Formula  Symmetry  Case  Theory  Remark  Result
ordered Ga0.5Al0.5N  I4_1/amd, #141  -  DFT-PBE  -  mean atomic volume 9.1 Å3/atom
Au2 Ni3 Sb2  Cm, #8  -  DFT-r2SCAN  doubtful: it includes the strain energy of another functional's geometry  heat of formation -0.05 eV atom⁻¹
C2 Nb1 Sc1  R-3m, #166  +0.5% biaxial strain in the (0001) plane  MACE-MPA-0 (machine-learned potential)  -  total energy per atom referenced to zero strain 0.762 meV/atom; direction-averaged in-plane stress σ_ip (positive for tension) 2.035 GPa
ordered Mg0.375Cd0.625Te  Amm2, #38  Amm2 order with 54% unlike pairs  PET-MAD-S 1.6+D3(BJ) (machine-learned potential)  -  shear modulus (VRH average) 11.76 GPa; E_Hill 32.05 GPa